First-principles data

Task: estimate the PBEsol result for the band of the O-H stretch of hydrogen-bonded OH bonded to Si (one mode per cell) at the reacting site after the step O-SiMe3* + WF6 → O-WF5* + SiMe3F (earlier: SiMe3(NMe2) binds at O-H and loses NMe2 as HNMe2) on α-cristobalite SiO2(101) slab bearing 4.9 single silanols (≡Si-OH) per square nanometer of surface (lateral cell size 1.6 nm²) (remark: not checked against measurements; the product may have lower forms; rough, from few k-points).
Answer: IR band intensity per simulation cell (sum over both field directions parallel to the surface) 470 km/mol